First-principles data

A vacancy of O next to a vacancy of O in monoclinic HfO2 in P21/c (charge +1, spin 1/2, on the O site with 4 Hf at a mean 2.20 Å and the O site with 3 Hf at a mean 2.08 Å, about C1 symmetry, nucleus: O with 4 Hf at 2.16 to 2.27 Å, 6.05 Å from the atom with the most spin) was studied in r2SCAN on HSE06 geometries, where its e²qQ/h for ¹⁷O equals -0.95 MHz and its integrated spin magnetization in the atom's Voronoi volume equals 0.008 electrons.
The V_Mg–N_O complex in rocksalt MgO (lowest-energy configuration for each charge state) was studied in hybrid DFT (HSE06) (remark: the supercell may bias an open shell's anisotropy; not checked against measurements), where its lowest diagonal component of the elastic dipole tensor in its principal axes, for charge state -1 and a Fermi level at the valence band edge (positive if it swells the crystal) equals 3.0 eV, its intermediate principal value of the elastic dipole tensor (positive = expansive) for charge state -1, Fermi level at the VBM equals 3.0 eV and its highest elastic dipole principal value for the defect with charge -1, Fermi level at the top of the valence band (expansion positive) equals 10.0 eV.
Hf_Y in cubic Y₂O₃ (lowest-energy configuration for each charge state) was studied in DD-r2SCAN (remark: not checked against measurements), where its trace of the relaxation volume tensor for q = +1, EF at the VBM equals -8.0 Å^3, its relaxation volume of the defect with charge +1, electron chemical potential at the CBM equals -3.4 Å^3, its (dE_f/dε_∥)_min over orientations, (001) biaxial strain, tension positive, q = +1, EF = E_VBM equals 73 meV/%, its upper bound over defect orientations of the formation energy change per unit tensile biaxial strain in the (001) plane, charge +1, Fermi level at VBM equals 83 meV/%, its strain derivative of the defect formation energy for uniaxial stress along [110] (tensile strain positive), charge state +1, EF at the VBM, minimum over defect orientations equals 14 meV/% and its max ∂E_form/∂ε for [110] uniaxial stress, tension positive, maximum taken over orientations, charge state q = +1, εF = VBM equals 45 meV/%.
Within rev-vdW-DF2//r2SCAN+rVV10, the etch step *RhCl2 + *Cl → RhCl3(g) (the Rh is an adatom, and takes Cl from the terrace) on Rh(111) with 1.0 Cl per nm² on its terrace (0.99 nm² cell) (remark: not checked against measurements; a higher saddle may lie on the way; its electronic state is in doubt; r2SCAN+rVV10's magnetism here may be an artefact; the open-shell product is less sure) is found to have an overall activation energy with desorption included, taken as the largest climb from any state to a later one of 5.16 eV.
Cu in Fm-3m (in tension along [221], other stresses relaxed) was studied in DFT (PBEsol), where its true axial stress σt under 1% tensile strain equals 1.85 GPa, its true axial stress σt under 2.5% tensile strain equals 4.22 GPa, its true axial stress σt under 5% tensile strain equals 6.67 GPa, its true axial stress σt under 6.2% tensile strain equals 7.07 GPa, its true axial stress σt under 6.7% tensile strain equals 7.12 GPa and its true axial stress σt under 7.5% tensile strain equals 7.02 GPa.
Ba-doped tetragonal (P42/nmc) HfO₂ with Ba on 3.12% of cation sites and compensating vacancies on 1.56% of O sites (εxx = εyy = -2% referred to the polar phase's (001) plane, this phase's own lowest-energy orientation, one SQS realization, Hf₃₁BaO₆₃) was studied in r2SCAN+rVV10 (remark: the tetragonal cell is distorted, and is tetragonal only on average), where its theoretical density equals 10.595 g/cm3 and its effective polar phonon wavenumber equals 255 cm⁻¹.
Within r2SCAN+rVV10, antipolar o-ZrO₂ (Pbca) with Ce substituted at 6.25% of the cation sites (εxx = εyy = -2% referred to the polar phase's (111) plane, this phase's own lowest-energy orientation, one SQS realization, Zr₃₀Ce₂O₆₄) is found to have a mean Bader charge on Ce atoms of 2.41 e, a mean Bader charge on Zr atoms of 2.69 e and a mean Bader charge on O atoms of -1.33 e.
The reaction Si-H* + MoO2Cl2 → Si-MoO2Cl* + HCl (ligand exchange on a hydrogen-ended surface) on H-ended Si(110), one H bonded to each top-layer Si atom (A = 1.25 nm² per surface cell) was studied in RPBE//r2SCAN+rVV10 (remark: not checked against measurements), where its activation barrier from the adsorbed state equals 2.30 eV, its TS energy vs. separated reactants equals 2.51 eV, its energy barrier of the reverse surface reaction, from adsorbed products equals 1.25 eV and its overall reaction barrier, maximum energy rise from any state to a subsequent state, including product desorption equals 2.51 eV.
Within RPBE-D3//r2SCAN+rVV10, Cl₂ adsorbed on a free-standing hexagonal BN monolayer (non-dissociative adsorption, θ = 0.74 nm⁻²) (remark: not checked against measurements) is found to have a ΔE_ads (negative means binding) of -0.22 eV.
Within DFT (r2SCAN), polar orthorhombic (Pca21) Hf0.5Zr0.5O2 with Al on 3.12% of the cation sites and F on 1.56% of the anion sites (stress-free, one quasi-random Zr16Hf15AlO63F cell) is found to have an εr^S (static, mean) of 23.5, a static dielectric constant along the long a axis at fixed strain of 20.0, a low-frequency dielectric constant along [010], clamped cell of 25.5 and a static dielectric tensor component ε33 at fixed strain, with 3 along the polar axis c of 25.1.
layered hexagonal phase of Ga₀.₇₅Sc₀.₂₅N with a boron cation fraction of 16.7%, constrained to stay flat (fully relaxed, single Ga₂₈Sc₁₂B₈N₄₈ SQS) was studied in DFT-LDA (remark: not checked against measurements), where its total energy relative to the wurtzite structure equals 239.2 meV per formula unit.
the sublimation Al2(C5H8N3)2(Me)4(s) → Al2(C5H8N3)2(Me)4(g) (C5H8N3 has SMILES C1CN2CC[N-]C2=N1) (molecular crystal, space group P-1, 2 formula units per primitive cell, an ordered model of a disordered crystal) was studied in r2SCAN-D4//rev-vdW-DF2 (remark: the same calculation in rev-vdW-DF2 missed its lab check on differences between like compounds), where its static-lattice sublimation energy equals 140.3 kJ mol⁻¹, its latent heat of sublimation at 298 K, estimated by subtracting 2RT from the static energy equals 135.4 kJ mol⁻¹ and its D4 dispersion correction to the static sublimation energy equals 86.3 kJ mol⁻¹.
Within scalar-relativistic PBE0, the Ca + Sn system (two neutral atoms in free space) (head-on approach along the lowest potential curve found, at the stated c.m. energy) (remark: not checked against measurements) is found to have a turning-point distance for a collision energy of 1000 eV of 0.602 Å and a turning-point distance for a collision energy of 3000 eV of 0.4103 Å.
An O atom (bonded to 3 In and 1 Ga at 1.95 to 2.31 Å) in glassy InGaZnO₄ (defect-free, melt-quenched sample 1) was studied in HSE06 on r2SCAN geometries (remark: such values missed their lab check; a learned potential made the glass), where its ¹⁷O C_Q equals 2.30 MHz.
the reaction Al(CH3CH(CH2)CH3)2(CH3)* → Al(CH3CH(CH2)CH3)2* + CH3* on Al-terminated Al3Ti(110) was studied in optB88-vdW//rev-vdW-DF2 (remark: the same calculation in rev-vdW-DF2 missed its lab check; no saddle, as the path falls straight to the products; further bonds break past the saddle; the top lies below the separated reactants or products), where its barrier along the proposed path, relative to the adsorbed reactant equals -0.01 eV and its maximum energy along the proposed reaction path, relative to the gas-phase reactant equals -1.11 eV.
Within DFT (r2SCAN), Cu at the coincidence interface of Ir(111) with Ti-terminated TiN(111) (one solute atom per 1.02 nm², matched at 16:13 surface cells, rotated by 13.9°, TiN strained by 0.8% and 0.8%) (remark: not checked against measurements; an idealized interface, with no sites tried inside the TiN) is found to have a minimum segregation energy over all sites, relative to a substitutional site in bulk Ir (negative if bound) of -0.28 eV.